First-principles data

G-phase MnAl12, Ta_Mn defect, sublattice concentration 1/4 / DFT (LDA) (remark: doubtful: it includes the strain energy of another functional's geometry) / substitution energy: 0.69 eV
LaRh6Sn4 (P-6m2), Sb substituting for Sn (9-fold site), 1 in 12 / DFT (r2SCAN) / substitution energy: -0.41 eV
L12 FePd3 (Pm-3m), Ir substituting for Fe, 1 in 8 / r2SCAN+rVV10 (remark: doubtful: it includes the strain energy of another functional's geometry) / substitution energy: 1.36 eV
LaPd8In2 (P-1), Au substituting for Pd (site 4 of 4), 1 in 24 / DFT (PBEsol) / substitution energy: 0.12 eV
ordered GaP0.5Sb0.5 (I-42d), As_P defect, sublattice concentration 1/10 / PET-MAD-S 1.6 (machine-learned potential) / substitution energy: 0.06 eV
black P (Cmce), Cl substituting for P, 1 in 24 / r2SCAN+D3(BJ) / substitution energy: 1.96 eV
In5Ga2As7 (Cm), Zn_In defect (site 4 of 5), sublattice concentration 1/15 / DFT (r2SCAN) / substitution energy: 0.63 eV
Sr2SiS4 (P21/m), Te_S defect (site 2 of 3), sublattice concentration 1/16 / DFT (PBEsol) / substitution energy: 1.27 eV